DFT results

According to r2SCAN with a full core hole, a hydroxyl's O at interstitial H (charge +1) in InGaZnO4 in the amorphous state (remark: such values missed their lab check; a learned potential made the glass; some sites aren't minima in HSE06; some sites include a lasting rearrangement of the glass) has a centroid of the O K-edge absorption (over 528 to 548 eV, with 1 eV broadening, calibrated to ZnO's measured peak, mean over the 7 sites where it's bonded to 1 Ga and 2 Zn) of 539.58 eV, a centroid of the O K-edge absorption (over 528 to 548 eV, with 1 eV broadening, calibrated to ZnO's measured peak, mean over the 6 sites where it's bonded to 2 In and 1 Ga) of 539.34 eV, a centroid of the O K-edge absorption (over 528 to 548 eV, with 1 eV broadening, calibrated to ZnO's measured peak, mean over the 4 sites where it's bonded to 2 In and 1 Zn) of 539.52 eV, a centroid of the O K-edge absorption (over 528 to 548 eV, with 1 eV broadening, calibrated to ZnO's measured peak, mean over the 3 sites where it's bonded to 3 In) of 539.04 eV, a centroid of the O K-edge absorption (over 528 to 548 eV, with 1 eV broadening, calibrated to ZnO's measured peak, mean over the 8 sites where it's bonded to 1 In and 1 Ga) of 539.49 eV and a centroid of the O K-edge absorption (over 528 to 548 eV, with 1 eV broadening, calibrated to ZnO's measured peak, mean over the 8 sites where it's bonded to 1 In, 1 Ga and 1 Zn) of 539.36 eV.